First-principles data

Crystal & Theory & Remark & Result \\
\hline
70Bi$_{2}$O$_{3}$-30Al$_{2}$O$_{3}$ glass (mol%) & r2SCAN+rVV10 & a learned potential made the glass & ρ 7.247 g cm⁻³; elastic modulus 50.504 GPa; ⟨CN_cation⟩ 4.742; average bond length d$_{avg}$ 2.146 Å; ΔE$_{f}$ -1.855 eV/atom \\
amorphous Si70Ta30 oxide & a learned potential & - & ρ 3.632 g cm⁻³; atom density 63.624 atoms/nm³; ⟨CN_cation⟩ 4.347 \\
Sb$_{22}$Te$_{59}$Se$_{19}$ glass & r2SCAN+rVV10 & a learned potential made the glass & ρ 5.68 g cm⁻³ \\
77Al$_{2}$O$_{3}$-23La$_{2}$O$_{3}$ glass (mol%) & r2SCAN+rVV10 & a learned potential made the glass & ρ 4.07 g cm⁻³ \\